Computed values

compound	space group	method	formation energy from the elements [eV per atom]
HfTiInAl	P4mm	PBEsol	-0.31